Simulation summary

At the HSE12+SOC level, a (010)-oriented laurionite-type SrHOI surface (8.4 Å thin film) shows a calculated smallest direct gap of 4.623 eV.
According to HISS, a (001)-oriented CoAsTe surface (#198) (5.9 Å thin film) has a calculated smallest direct gap of 1.454 eV.
At the HSE06 level, a (010)-oriented BeZnTe2 surface (#33) (8.2 Å thin film) shows a calculated smallest direct gap of 3.319 eV.
According to WC, K2CdGeSe4 (#121) has a calculated smallest direct gap of 1.863 eV.